Calculated properties

Crystal; Symmetry; Case; Functional; Quadrupole coupling constant C_Q(²⁷Al) [MHz]; Site spin magnetisation (Voronoi-cell integration) [electrons]
aluminum nitride; -; V_N-Be_Al pair, charge +1, spin 1/2, about Cs symmetry, nucleus: Al with 4 N at 1.88 to 1.91 Å, 3.11 Å from the atom with the most spin; r2SCAN on HSE06 geometries; -2.64; 0.003
α-aluminium oxide; #167; Zn_Al-Ca_Al pair, charge -1, spin 1/2, about C1 symmetry, nucleus: Al with 6 O at 1.85 to 1.96 Å, 1.91 Å from the atom with the most spin; DD-PBE0 on HSE06 geometries; 3.85; 0.002